According to HSE06 on r2SCAN geometries, a Ga atom (bonded to 6 O; to 5 O without the defect; 2.91 Å from the defect) at interstitial H (charge -1; as a hydroxyl; nearest metals In at 2.5 Å, In at 2.5 Å, In at 2.5 Å, Ga at 2.9 Å and Ga at 3.1 Å) in amorphous In-Ga oxide (In:Ga = 1:2) (remark: such values missed their lab check; a learned potential made the glass; metals trap two of the electrons, and in HSE06 such forms are almost never as stable as charge +1; includes a lasting rearrangement of the glass; the sign means little, as η is near 1) has a C_Q(⁷¹Ga) of -12.8 MHz. At the HSE06 on r2SCAN geometries level, a Ga atom (bonded to 4 O; 2.63 Å from the defect) at an O vacancy with one H 3.0 Å away (charge -1; as H on metal; the missing O was bonded to 3 Ga; the metals nearest to the vacant site are Ga at 1.5 Å, Ga at 1.8 Å, Ga at 2.3 Å, Ga at 3.2 Å and Ga at 3.5 Å) in Ga2O3 in the amorphous phase (remark: such values missed their lab check; a learned potential made the glass; metals trap two of the electrons) shows a C_Q(⁷¹Ga) of -18.5 MHz. At the HSE06 on r2SCAN geometries level, a Ga atom (bonded to 4 O at 1.83 to 1.85 Å) (the lower in coupling of 2 such) in amorphous Ga-Zn-O with Ga:Zn = 5:1 (undefected host, quenched structure no. 6) (remark: such values missed their lab check; a learned potential made the glass; the sign means little, as η is near 1) shows a C_Q(⁷¹Ga) of -13.4 MHz. According to HSE06 on r2SCAN geometries, a Ga atom (bonded to 4 O; 2.64 Å from the defect) at interstitial H (charge -1; as a hydroxyl; nearest metals Ga at 2.5 Å, Ga at 2.5 Å, Ga at 2.6 Å, Ga at 2.6 Å and Ga at 3.0 Å) in amorphous In-Ga-O with In:Ga = 1:5 (remark: such values missed their lab check; a learned potential made the glass; metals trap two of the electrons, and in HSE06 such forms are almost never as stable as charge +1) has a C_Q(⁷¹Ga) of -14.2 MHz.